We ran r2SCAN on Cu2SnS3 in Imm2 (-1% biaxial strain in the (001) plane) and found that its longest distance from S to its first shell of neighbours is 2.508 Å and its strain normal to the (001) plane is 1.251 %. When Ni2PdS4 in Cmmm (at 12 GPa) is calculated with r2SCAN, the longest distance from S to its first shell of neighbours is 2.351 Å and the change in volume is -10.08 %. When monoclinic Cd4SSe3 in Pm, monoclinic (under biaxial strain of +0.8% in the (001) plane) is calculated with HSE06, the longest distance from S to its first shell of neighbours is 2.588 Å and the strain normal to the (001) plane is -0.840 %.